Computed values

We ran HSE06-D3(BJ)//r2SCAN+rVV10 on the reaction [C2H3O2]* + Hf(OtBu)4 → OtBu* + [C2H3O2]Hf(OtBu)3* (Hf(OtBu)4 = tetrakis(tert-butoxo)hafnium) at a full inhibitor layer of acetic acid (bound by AcOH + OH* → C2H3O2* + H2O; 6.7 per nm²) on amorphous HfO$_{2}$ with 6.7 OH per 100 Å² of surface (cell footprint 1.19 nm²) (remark: not checked against measurements; crowded by its periodic images; from a constrained structure, not a true saddle; one patch of a glass that a learned potential made; other bonds change too) and found that its activation barrier (from the adsorbed state) is 2.32 eV.
We ran HSE06-D3(BJ)//r2SCAN+rVV10 on the reaction SiH4(g) + H* → SiH3* + H2(g) (exchange with a surface group; the molecule's H atom bonds to the surface group's H atom, and the rest of the molecule stays on the surface) at a surface N atom on GaN (000$\bar{1}$) face covered with adsorbed hydrogen (H on 3 of every 4 surface atoms, 1.05 nm² slab cell) (remark: not checked against measurements) and found that its activation barrier (from the adsorbed state) is 0.79 eV, its transition-state energy (relative to the separated reactants) is 0.18 eV, its reverse barrier (from the adsorbed products) is 0.66 eV and its overall barrier (largest rise from any state to a later one, desorption included) is 0.79 eV.
We ran ωB97X-D3(BJ) on gaseous Rh(CO)(NO) (name: carbonyl(nitrosyl)rhodium) and found that its zero-point energy is 0.417 eV, its lowest harmonic wavenumber is 79 cm-1 and its highest harmonic wavenumber is 2142 cm-1.
We ran ωB97M-V without VV10//ωB97X-D3(BJ) on gaseous CI4 (name: tetraiodomethane) and found that its dipole moment is 0.00 D.